Simulation summary

Task: estimate the DFT (r2SCAN) result for silver copper selenide (Ag5CuSe4) [#71].
Answer: number of electrons in occupied 4d states per Ag atom 9.8, barycentre of the filled part of the Ag 4d band referenced to the Fermi energy -4.08 eV, number of electrons in occupied 3d states per Cu atom 9.7, barycentre of the filled part of the Cu 3d band referenced to the Fermi energy -2.32 eV, number of electrons in occupied 4p states per Se atom 4.8 and barycentre of the filled part of the Se 4p band referenced to the Fermi energy -3.21 eV

Q: What does DFT (r2SCAN) give for intermetallic Sr8Pd5Pt [#82]?
A: The number of electrons in occupied 4d states per Pd atom is 9.8, the barycentre of the filled part of the Pd 4d band referenced to the Fermi energy is -2.64 eV, the number of electrons in occupied 5d states per Pt atom is 9.6 and the barycentre of the filled part of the Pt 5d band referenced to the Fermi energy is -2.72 eV.

Task: estimate the DFT (r2SCAN) result for potassium vanadium fluoride (KVF6) [#148].
Answer: electron effective mass in the ab plane 26 m₀ and c-axis electron effective mass 34 m₀

Task: estimate the DFT (r2SCAN) result for zirconium titanium nickel antimonide (Zr2TiNi4Sb4) [#121].
Answer: splitting of the top two valence bands 0.20 eV

Q: What does DFT (r2SCAN) give for intermetallic BaAu2Zn3 [#191]?
A: The number of electrons in occupied 5p states per Ba atom is 6.0, the barycentre of the filled part of the Ba 5p band referenced to the Fermi energy is -13.70 eV, the number of electrons in occupied 5d states per Au atom is 9.8, the barycentre of the filled part of the Au 5d band referenced to the Fermi energy is -4.87 eV, the number of electrons in occupied 3d states per Zn atom is 10 and the barycentre of the filled part of the Zn 3d band referenced to the Fermi energy is -7.60 eV.

Task: estimate the r2SCAN+SOC result for MoO2Br2 [#25].
Answer: SOC-corrected r2SCAN band gap 0.99 eV

Task: estimate the DFT (r2SCAN) result for ordered Sr0.5Ca0.5CuGe [#164].
Answer: ε″ (interband, 3 eV) 3.6 and ε″ (interband, 5 eV) 5.4

Task: estimate the DFT (r2SCAN) result for BaNp(PO4)2 [#15].
Answer: shear elastic modulus 30.4 GPa, Young's modulus (Y) 80.7 GPa, Poisson's ratio (μ) 0.33, ρ 5.94 g cm⁻³, bulk modulus −V(∂P/∂V) 77.0 GPa and universal anisotropy 2.5